{"formula": "CrRuRhGa", "sg": "#216", "xc": "r²SCAN", "theoretical band-gap energy [eV]": 0.00}
{"formula": "CaNi2Al3", "sg": "#63", "xc": "r²SCAN", "perceptual lightness L*": 73, "a*": 2, "CIELAB b* (+ yellow, − blue)": -2, "C*ab": 3}
{"formula": "MgPd3Au2", "sg": "Cmmm", "xc": "r²SCAN", "average volume of magnesium atoms by Bader partitioning [Å^3]": 5.4, "average volume of palladium atoms by Bader partitioning [Å^3]": 17.3, "average volume of gold atoms by Bader partitioning [Å^3]": 19.1}
{"formula": "RbCeCo2Cl8", "sg": "#148", "xc": "r2SCAN+U+rVV10", "Rb 4p orbital occupancy per atom": 6.0, "occupied Rb 4p band centre relative to the VBM [eV]": -10.51, "Ce 5d orbital occupancy per atom": 1.5, "Ce 4f orbital occupancy per atom": 1.2, "occupied Ce 4f band centre relative to the VBM [eV]": -0.28, "Co 3d orbital occupancy per atom": 7.2}
{"formula": "C12H8AgN3O3S", "sg": "#2", "xc": "r2SCAN+rVV10", "electron density-of-states effective mass [m_0]": 8.3, "300 K effective density of conduction-band states NC [cm^-3]": 6e+20, "gap to the next-higher conduction band [eV]": 0.19, "hole effective mass [m_0]": 5.5, "density of states effective mass of holes [m_0]": 4.9, "effective density of states in the valence band at 300 K [cm^-3]": 2.7e+20}
{"formula": "Zr5Ga2Bi2", "sg": "Cmce", "xc": "r²SCAN", "average Bader charge of Zr [e]": 1.22, "average Bader charge of Ga [e]": -1.60, "average Bader charge of Bi [e]": -1.45}
{"formula": "Ti4Sn2N", "sg": "Pbam", "xc": "r²SCAN", "cell volume per atom [Å3/atom]": 16.7}
{"formula": "YCu2Te3", "sg": "#12", "xc": "r2SCAN+rVV10", "principal component of the electric field gradient at the yttrium site [×10²¹ V/m²]": -3.14, "EFG asymmetry parameter η at the Y site": 0.09}